Computed values

Se₄V₃ (C2/m) by DFT-PBEsol → density of states within about 0.4 eV of the Fermi level 0.631 states/eV per atom, spin polarisation near the Fermi level 15.52 %, largest spin moment on one atom 1.504 μB